Simulation summary

hybrid DFT (HSE06) predicts that RbMoO$_{5}$PCl (P4/nmm) has a theoretical least direct gap of 2.85 eV. DFT (r2SCAN) predicts that RbCuCdO2 (P2/c) has a mean Bader basin volume (Rb) of 26.8 Å³, a mean Bader basin volume (Cu) of 15.8 Å³, a mean Bader basin volume (Cd) of 16.6 Å³ and a mean Bader basin volume (O) of 16.3 Å³. r2SCAN + spin-orbit coupling gives Zn$_{2}$CuPt$_{2}$CoTi$_{2}$ (P-4m2) a magnetic anisotropy constant of -0.33 MJ/m³ and a magnetic anisotropy energy of -0.23 meV per magnetic atom. DFT (r2SCAN) gives Ni5GeSb (P4/mmm) a unscreened plasma energy of free electrons of 4.05 eV, a least unscreened plasma energy over polarisations of 3.79 eV, a lowest plasmon of 17.52 eV, a plasmonic quality −ε1/ε2 at 633 nm of 0.57, a sunlight absorbed by an opaque piece of 36 % and a daylight through a 10 nm film of 29 %.